Calculated properties

Within Boltzmann equation in PET-MAD, on a structure that the potential relaxed and DFT didn't, orthorhombic calcium metaplumbate (Cmcm, orthorhombic) (temperature: 300) is found to have a fractional contribution of the wave-like channel to κ_ph at room temperature from the BTE using a machine-learning potential (MLP) of 6 %, a τ_4ph⁻¹/τ_tot⁻¹ for heat-carrying phonons at room temperature (machine-learned potential, Boltzmann equation) of 9 % and a phonon mean free path at 50% cumulative lattice thermal conductivity at room temperature (BTE, machine-learning potential) of 16.7 nm.

Within r2SCAN+rVV10, monoclinic Ir₃Te₄ (C2/m, monoclinic) is found to have a ρ of 11.43 g/cm3, a cohesion energy of 4.88 eV per atom and a DOS at the Fermi level of 0.274 per eV per atom.

tetragonal BiCdSbSr (I4/mmm, tetragonal) was studied in r2SCAN+rVV10, where its formation energy equals -0.66 eV per atom.

Within hybrid DFT (HSE06), monoclinic NaO₆ScTi₂ (P2₁/m, monoclinic) is found to have an electronic contribution to the dielectric constant of 5.13, a wavenumber of the lowest optical phonon at the Γ point of 66 cm^-1 and a highest Γ-point phonon frequency including LO–TO splitting of 864 cm^-1.

Within r2SCAN, from the Fermi surface, cubic Al₂CuPd (Fm-3m, cubic) is found to have a mean plasma frequency of 7.64 eV.

Within r2SCAN, static, by perturbation theory, tetragonal lead zirconate titanate 50/50 (P4mm, tetragonal) is found to have a static powder d_eff of 10.82 pm/V and a maximum co-polarised NLO coefficient d in the static limit of 12.75 pm/V.

Within G0W0 with spin-orbit coupling, monoclinic barium diselenide (C2/c, monoclinic) is found to have a theoretical E_g of 2.04 eV.

RuIr3B (P3m1) was studied in DFT (r2SCAN), where its formation energy equals -0.10 eV per atom.